First-principles data

1. clean AlN(000-1)-2×2 with Al adatoms, reaction Si2H6(g) → SiH3* + SiH3* (dissociative adsorption; SiH3 goes to the N rest atom and SiH3 to the Al adatom) at an adatom and the nearest rest atom (bare Al and bare N), 1.00 nm² cell: r2SCAN+rVV10 (remark: not checked against measurements) energy of the product relative to the separated reactants -3.22 eV
2. Co(0001) surface, no adsorbates or surface termination groups, reaction Cu(acac)2 → Cu(acac)* + acac* (dissociative adsorption), surface cell area 0.84 nm²: RPBE//r2SCAN+rVV10 (remark: not checked against measurements) energy of the product relative to the separated reactants 0.22 eV, energy of reaction from isolated reactants to product, at the best site identified 0.08 eV
3. elementary step SiHI2* → SiHI* + I* at the Co/Si-terminated (110) surface of CoSi2: RPBE//rev-vdW-DF2 (remark: not checked against measurements) reaction energy E_rxn, non-interacting separate adsorbates -0.13 eV
4. RuO2(110) surface without adsorbates, reaction AlMe3 → AlMe2* + Me* (dissociative adsorption), surface cell area 1.18 nm²: rev-vdW-DF2//r2SCAN+rVV10 (remark: not checked against measurements; its electronic state is in doubt; r2SCAN+rVV10's magnetism here may be an artefact) energy of the product relative to the separated reactants -2.49 eV, energy of reaction from isolated reactants to product, at the best site identified -3.81 eV
5. amorphous Si3N4 functionalized with NH2 (4.3/nm²) and NH (4.3/nm²), etch step (*N)2(*NH)SiF + HF(g) + HF(g) → (*N)2SiF2 + *NH2 + HF(g) (HF breaking the Si-N back bond (to *NH), with a second HF as the proton's relay), Si center, neighbors before reaction F (1.61 Å), N (1.70 Å), N (1.78 Å) and N (1.82 Å), scission of the 1.70 Å bond, 1.16 nm² cell: RPBE//r2SCAN+rVV10 (remark: not checked against measurements; one patch of a glass that a learned potential made; one site of one small amorphous model; other bonds change too; the surface is metastable, as it has a lower form) ΔE_rxn (separated reactants → separated products, best site found) 1.63 eV
6. hydroxyl-terminated α-Al2O3(0001), 15.3 bridging OH per nm², reaction O-H* + Co(iPr-amd)2 → O-Co(iPr-amd)* + HiPr-amd (first ligand exchange; iPr-amd = N,N'-diisopropylacetamidinato), surface cell area 1.37 nm²: rev-vdW-DF2//r2SCAN+rVV10 (remark: not checked against measurements) ΔE_rxn from the separated reactants to the separated products 0.15 eV, reaction energy from separated reactants to separated products, best site found -0.31 eV, reaction energy from separated reactants to adsorbed products, before desorption -0.66 eV, energy cost of desorbing the gaseous product from the surface 0.81 eV
7. H atom transfer from adsorbed CH2NH2 to the Si-terminated Mo5Si3(110) surface, leaving CHNH2*: RPBE//rev-vdW-DF2 (remark: not checked against measurements) reaction energy E_rxn, non-interacting separate adsorbates -0.07 eV
8. the reaction Ni(iPr-dad)* → Ni(CH3CH(CH3)NCHCHNC(CH3)CH3)* + H* on Ni/Si-terminated NiSi(010) (axes b < a < c), iPr-dad: 1,4-diisopropyl-1,4-diazabutadiene: rev-vdW-DF2 (remark: this method puts whole depositions too far uphill; the surface itself rearranges) reaction energy E_rxn, non-interacting separate adsorbates -0.28 eV
9. (101) face of α-cristobalite (SiO2) bearing 4.9 single silanols (≡Si–OH) per square nanometre, reaction O-Hf(OiPr)3* → O-Hf(OH)(OiPr)2* + MeCH=CH2 (alkene elimination; following O-H* + Hf(OiPr)4 → O-Hf(OiPr)3* + iPrOH; the grafted Hf is bonded to one O and one OH of the surface), 1.63 nm² surface cell: HSE06-D3(BJ)//r2SCAN+rVV10 (remark: not checked against measurements) reaction energy ΔE with the products at infinite separation 1.08 eV, best-site reaction energy to the separated products 0.92 eV, ΔE to the adsorbed products (before desorption) 0.52 eV, ΔE for desorption of the volatile product 0.56 eV
10. Zn2SiO4 with an amorphous structure, reaction Si-O + H2 → Si-H + H-O of one molecule with one Si-O bond, at one typical 1.6 Å bond of the attacked SiO4 unit, leaving O shared by 1 Si and 2 Zn, its other bonds at 96° and 149° to this one: r2SCAN on r2SCAN+rVV10 geometries (remark: the same calculation in r2SCAN+rVV10 missed its lab check on reaction energies; a learned potential made the glass; other bonds change too; the search is unsure in glasses with a metal; reducing the cations instead may be far more favourable; the attacked bond doesn't fully break) energy of reaction from the separated gas molecule and glass, negative when energetically favored 1.21 eV
11. reaction Hf(NH2)Cp2Cl2* → HfCp2(NH)Cl2* + H* on Hf/N-terminated HfN(100): r2SCAN+rVV10//rev-vdW-DF2 (remark: this method puts whole depositions too far uphill; an adsorbate's ring lies on the surface, and has nearly left its metal) reaction energy E_rxn, non-interacting separate adsorbates 0.07 eV
12. otherwise adsorbate-free Ge(001)-(2×1), reaction SiCl3* → SiCl2* + Cl* (decomposition of an adsorbed fragment; the group's Cl moves to a surface Ge atom that is bonded to its site, and its Si atom bonds to a surface Ge atom that is bonded to its site) at neighbouring atoms of two dimers in one row (Ge-SiCl3 and Ge-Cl), surface cell area 2.56 nm²: r2SCAN+rVV10 (remark: not checked against measurements; a state with two lone dangling bonds may have a lower, spin-polarized form) reaction energy 0.40 eV
13. SiH2OC(CH3)(CHC(CH3)(O))* → SiHOC(CH3)(CHC(CH3)(O))* + H* on Ir(100): rev-vdW-DF2 (remark: not checked against measurements) reaction energy E_rxn, non-interacting separate adsorbates -1.15 eV
14. reaction Al(CH3)3* → Al(CH3)2* + CH3* on Al-terminated θ-CuAl2(001) precovered with 2.2 dmap per nm², 1.83 nm² cell, dmap: 1-dimethylamino-2-propoxide: optB88-vdW//rev-vdW-DF2 (remark: this method puts whole depositions too far uphill; the surface itself rearranges) reaction energy E_rxn, non-interacting separate adsorbates 0.19 eV
15. anatase TiO2(001) with a terminal hydroxyl coverage of 4.7 OH/nm², reaction O-H* + Ti(OEt)4 → O-Ti(OEt)3* + EtOH (first ligand exchange), surface cell area 1.28 nm²: HSE06-D3(BJ)//r2SCAN+rVV10 (remark: not checked against measurements; the path is probably at a poor site) reaction energy from separated reactants to adsorbed products, before desorption -1.66 eV
16. Si-rich a-SiN:H with 13 at.% H (Si52N56H16 model), reaction Si-H + HCl → Si-Cl + H2 of one molecule with one Si-H bond, one typical 1.48 Å Si–H bond, bonded neighbours: 1 H and 3 N for the target Si, 1 Si for the outgoing H: rev-vdW-DF2 on r2SCAN+rVV10 geometries (remark: the same calculation in r2SCAN+rVV10 missed its lab check on reaction energies; the glass is a bond-switching model) ΔEr (free gas + empty glass → reacted glass + free gaseous byproduct, < 0 if favorable) -0.83 eV
17. bond cleavage in SiH3CH3* giving SiH2CH3* + H* on Si-terminated C54-TiSi2(111) after preadsorption of 5.9 I atoms nm⁻², 1.36 nm² surface supercell: r2SCAN+rVV10//rev-vdW-DF2 (remark: not checked against measurements; the surface itself rearranges; the layer has a lower arrangement that the search missed) reaction energy E_rxn, non-interacting separate adsorbates -0.10 eV
18. amorphous WO3, reaction W-O + HF → W-F + H-O of one molecule with one W-O bond, at one 1.76 Å bond picked for a low product, with the attacked W bonded to 5 O, and the leaving O to 2 W at an angle of 126° to the bond: r2SCAN+rVV10 (remark: this method missed its lab check on reaction energies; a learned potential made the glass; its cells are open ones, with large voids; the search is unsure in glasses with a metal; the molecule falls apart with no barrier) energy of reaction from the separated gas molecule and glass, negative when energetically favored -1.43 eV
19. dissociation of SiH2Br2* into SiHBr2* and H* on the Si-terminated HfSi(210) surface (lattice parameters b < c < a): optB88-vdW//rev-vdW-DF2 (remark: not checked against measurements) reaction energy E_rxn, non-interacting separate adsorbates -0.17 eV
20. the reaction SiH4* → SiH3* + H* on Ru(10-15) precovered with 1.8 acac per nm², 1.69 nm² cell, acac: acetylacetonate: rev-vdW-DF2 (remark: not checked against measurements; an adsorbed state may be short-lived; it may split as it lands) reaction energy E_rxn, non-interacting separate adsorbates -0.30 eV
21. reaction SiH2Cl2* → SiH2Cl* + Cl* on Si-terminated IrSi(011) (axes b < a < c) precovered with 5.1 F per nm², 1.57 nm² surface supercell: r2SCAN+rVV10//rev-vdW-DF2 (remark: not checked against measurements; it may split as it lands) reaction energy E_rxn, non-interacting separate adsorbates -0.46 eV
22. GeO2 with an amorphous structure, reaction Ge-O + NH3 → Ge-NH2 + H-O of one molecule with one Ge-O bond, 3-bond average, typical sites: PBE0-D3(BJ) on r2SCAN+rVV10 geometries (remark: the same calculation in r2SCAN+rVV10 missed its lab check on reaction energies; a learned potential made the glass; at some sites the attacked bond doesn't fully break; at some sites it includes a lasting rearrangement of the glass) energy of reaction from the separated gas molecule and glass, negative when energetically favored 0.28 eV
23. surface reaction CH3N(CH3)CH2CHN(CH3)CH3_ads → CH3N(CH3)CHCH2_ads + N(CH3)2_ads on NiAl(100), Al termination: rev-vdW-DF2 (remark: not checked against measurements) reaction energy E_rxn, non-interacting separate adsorbates -1.46 eV
24. ZrSiO4 with an amorphous structure, reaction Si-O + NH3 → Si-NH2 + H-O of one molecule with one Si-O bond, 3-bond average, typical sites: PBE0-D3(BJ) on r2SCAN+rVV10 geometries (remark: the same calculation in r2SCAN+rVV10 missed its lab check on reaction energies; a learned potential made the glass; the search is unsure in glasses with a metal) energy of reaction from the separated gas molecule and glass, negative when energetically favored 0.94 eV